Calculated properties

r²SCAN run on CuZnSc4Mg4 (space group Cmmm, no. 65) finished: heat of formation = -0.16 eV atom⁻¹
MACE-MPA-0 (machine-learned potential) run on HfLa2SrO6 (space group R3, no. 146) finished: cell volume per atom = 16.3 Å^3/atom
optB88-vdW run on NiLaSi (space group Fdd2, no. 43) finished: mean density of states in a window of roughly ±0.4 eV centred on E_F = 0.786 states/eV per atom
MACE-MPA-0+D3(BJ) (machine-learned potential) run on GdOF (space group R-3m) finished: lowest q = 0 optical phonon frequency ν_opt (minus sign if imaginary) = 97.94 1/cm
TPSS run on Ag6SbAsO8 (space group P23, no. 195) finished: mean density of states in a window of roughly ±0.4 eV centred on E_F = 0.380 states/eV per atom
GGA-PBEsol run on Au3Sn6BiSb2 (space group C2/m), -1.5% uniaxial strain along [001] finished: lowest q = 0 optical phonon frequency ν_opt (minus sign if imaginary) = 32.98 1/cm
PET-OMat-S (machine-learned potential) run on NaLi2P (space group R3m) finished: C44 = 7.75 GPa, Poisson's ratio from the Hill-averaged bulk and shear moduli = 0.215, longitudinal sound speed in the polycrystalline material = 5.799 km/s, aggregate shear-wave velocity V_S = 3.493 km/s, Debye temperature from elastic constants = 426.2 K
PET-OMat-S (machine-learned potential) run on SnPb2MgSe4 (space group C2/m, no. 12) finished: bulk modulus B = 49 GPa
HSE06 run on ZnHgBe2S4 (space group Cm, no. 8) finished: lowest q = 0 optical phonon frequency ν_opt (minus sign if imaginary) = 43.09 1/cm
LDA (VWN) run on Ru4ZrSi3 (space group P4/mmm, no. 123) finished: mean density of states in a window of roughly ±0.2 eV centred on E_F = 0.241 states/eV per atom
r2SCAN+D3(BJ) run on CuSiSO2 (space group Pmc2_1, no. 26), at 2 GPa finished: length of lattice vector a = 2.904 Å, theoretical density = 3.866 g/cm^3, mean NN distance = 1.800 Å, minimum first-shell distance around O = 1.597 Å, maximum distance from O to its first-shell neighbors = 1.661 Å, volume change = -5.018 %
PET-OMat-S (machine-learned potential) run on Al5AgTi4 (space group P4/mmm, no. 123) (remark: without LO-TO splitting) finished: top zone-centre optical mode = 296 1/cm
PET-OMat-S (machine-learned potential) run on Hf2Pb (space group I4/mmm) finished: lowest q = 0 optical phonon frequency ν_opt (minus sign if imaginary) = 113.6 1/cm
PBEsol+D3(BJ) run on Na4Br3F (space group Pm-3m) (remark: doubtful: the cell and its end members may not have kept one structure) finished: mixing enthalpy with respect to Fm-3m NaF and Fm-3m NaBr = 135.3 meV atom⁻¹
HSEsol+SOC run on RuMo3 (space group Immm, no. 71) finished: mean density of states in a window of roughly ±0.2 eV centred on E_F = 0.657 states/eV per atom, Fermi-surface average of v_F = 5.371 10⁵ m/s
HSE06 run on NbGaPb2O6 (space group P4/mmm, no. 123) finished: calculated smallest valence-to-conduction band gap at the same k-point = 2.186 eV, harmonic average of the effective mass of holes over crystal directions = 0.484 mₑ
r²SCAN run on NaKTeBrCl5 (space group P1, no. 1) finished: ω_max(Γ) of the simulation cell = 267.3 1/cm, mixing enthalpy with respect to P312 KNaTeBr6 and P312 KNaTeCl6 = 0.075 meV atom⁻¹
HSE06 run on Sc6Ir3NiPd2 (space group Cmmm) finished: heat of formation = -1.05 eV atom⁻¹
HISS+SOC run on IrTa3 (space group Pm-3n, no. 223) finished: calculated E_gap = 0.00 eV; vs measured: band gap = 0 eV (A15, a metal, no gap)
TASK run on PbLi2Rb2O4 (space group C2/m, no. 12) finished: harmonic average of the effective mass of holes over crystal directions = 2.336 mₑ
PBEsol+D3(BJ) run on Ba2SiGe (space group Amm2, no. 38) finished: cell volume per atom = 29.6 Å^3/atom
HISS run on VSeBr (space group P2_1/m, no. 11) finished: net magnetization = 0.67 Bohr magnetons per atom
TASK run on PtSnO4 (space group I4_1md, no. 109) finished: harmonic average of the effective mass of holes over crystal directions = 2.129 mₑ
r²SCAN run on InAsO2 (space group R-3m, no. 166), on the lattice of InScO2 (remark: without LO-TO splitting) finished: top zone-centre optical mode = 555 1/cm